Relaxed structures from a DFT study of Ir(CH2CHCHCH2)Cp adsorbed on Ir(211) precovered with 5.5 H per nm²

They can include metastable forms and reference structures, such as a clean host or a free molecule. Learned potentials proposed many of the starting structures, and made any amorphous part.

A slab (C9H21Ir121), relaxed in rev-vdW-DF2 with the first 60 atoms held:
151
Lattice="13.643 0 0 -2.7286 13.3674 0 0 0 27.5" pbc="T T F"
Ir 6.822 0 6
Ir -0.273 1.337 6
Ir 6.276 2.674 6
Ir -0.819 4.01 6
Ir 5.73 5.347 6
Ir -1.364 6.684 6
Ir 5.184 8.02 6
Ir -1.91 9.357 6
Ir 4.639 10.694 6
Ir -2.456 12.031 6
Ir 2.183 0.446 6.788
Ir 8.732 1.782 6.788
Ir 1.637 3.119 6.788
Ir 8.186 4.456 6.788
Ir 1.091 5.792 6.788
Ir 7.64 7.129 6.788
Ir 0.546 8.466 6.788
Ir 7.094 9.803 6.788
Ir 0 11.139 6.788
Ir 6.549 12.476 6.788
Ir 11.187 0.891 7.575
Ir 4.093 2.228 7.575
Ir 10.642 3.565 7.575
Ir 3.547 4.901 7.575
Ir 10.096 6.238 7.575
Ir 3.002 7.575 7.575
Ir 9.55 8.912 7.575
Ir 2.456 10.248 7.575
Ir 9.004 11.585 7.575
Ir 1.91 12.922 7.575
Ir 0 0 8.363
Ir 6.549 1.337 8.363
Ir -0.546 2.674 8.363
Ir 6.003 4.01 8.363
Ir -1.091 5.347 8.363
Ir 5.457 6.684 8.363
Ir -1.637 8.02 8.363
Ir 4.912 9.357 8.363
Ir -2.183 10.694 8.363
Ir 4.366 12.031 8.363
Ir 9.004 0.446 9.151
Ir 1.91 1.782 9.151
Ir 8.459 3.119 9.151
Ir 1.364 4.456 9.151
Ir 7.913 5.792 9.151
Ir 0.819 7.129 9.151
Ir 7.367 8.466 9.151
Ir 0.273 9.803 9.151
Ir 6.822 11.139 9.151
Ir -0.273 12.476 9.151
Ir 4.366 0.891 9.938
Ir 10.914 2.228 9.938
Ir 3.82 3.565 9.938
Ir 10.369 4.901 9.938
Ir 3.274 6.238 9.938
Ir 9.823 7.575 9.938
Ir 2.729 8.912 9.938
Ir 9.277 10.248 9.938
Ir 2.183 11.585 9.938
Ir 8.732 12.922 9.938
Ir 13.344 1.333 10.713
Ir 6.251 2.667 10.716
Ir 12.795 4.007 10.713
Ir 5.703 5.341 10.715
Ir 12.246 6.677 10.717
Ir 5.155 8.017 10.713
Ir 11.705 9.351 10.71
Ir 4.61 10.692 10.708
Ir 11.159 12.027 10.72
Ir 4.067 13.366 10.713
Ir 2.141 0.438 11.474
Ir 8.702 1.771 11.479
Ir 1.616 3.116 11.458
Ir 8.16 4.443 11.469
Ir 1.065 5.787 11.463
Ir 7.605 7.118 11.474
Ir 0.514 8.457 11.464
Ir 7.06 9.801 11.456
Ir -0.033 11.134 11.46
Ir 6.519 12.472 11.472
Ir 11.199 0.89 12.282
Ir 4.106 2.231 12.275
Ir 10.646 3.563 12.305
Ir 3.558 4.905 12.279
Ir 10.104 6.217 12.311
Ir 3.013 7.577 12.282
Ir 9.557 8.914 12.262
Ir 2.467 10.251 12.274
Ir 9.005 11.587 12.273
Ir 1.922 12.927 12.28
Ir 6.554 1.343 13.115
Ir -0.541 2.679 13.094
Ir 6.011 4.013 13.13
Ir -1.072 5.346 13.106
Ir 5.488 6.692 13.145
Ir -1.632 8.025 13.107
Ir 4.905 9.364 13.115
Ir -2.174 10.691 13.119
Ir 4.369 12.03 13.101
Ir 0.013 0.004 13.165
Ir 8.975 0.434 13.811
Ir 1.883 1.794 13.779
Ir 8.412 3.139 13.778
Ir 1.332 4.447 13.779
Ir 7.9 5.787 13.792
Ir 0.781 7.122 13.777
Ir 7.333 8.483 13.778
Ir 0.236 9.794 13.776
Ir 6.784 11.11 13.766
Ir -0.293 12.464 13.779
Ir 10.837 2.215 14.539
Ir 9.725 7.607 14.531
Ir 9.183 10.219 14.547
Ir 4.269 0.875 14.556
Ir 3.72 3.535 14.557
Ir 10.36 4.893 14.639
Ir 3.173 6.219 14.581
Ir 2.613 8.902 14.554
Ir 2.084 11.562 14.552
Ir 8.629 12.879 14.599
H 4.943 6.589 14.804
H 10.357 13.348 14.841
H 10.777 6.497 15.366
H 4.453 2.298 15.643
H 9.955 9.002 15.636
H 2.801 10.319 15.645
H 2.23 12.988 15.642
H 3.732 4.921 15.702
H 3.17 7.632 15.7
H 9.2 11.599 15.71
H 12.934 2.708 16.072
H 4.627 12.184 16.06
C 11.863 2.774 16.311
Ir 9.658 0.719 16.357
C 11.411 4.172 16.465
H 6.798 1.397 16.643
H 12.206 4.913 16.607
C 10.066 4.55 16.764
C 5.135 12.787 16.81
H 9.315 3.774 16.924
C 7.57 0.795 17.117
C 11.367 1.722 17.235
H 9.884 5.493 17.281
H 12.123 0.944 17.403
H 6.69 11.381 17.617
C 6.216 12.359 17.643
C 8.466 1.212 18.154
H 11.01 2.133 18.19
C 9.32 0.092 18.469
H 8.484 2.188 18.631
H 10.125 0.087 19.199
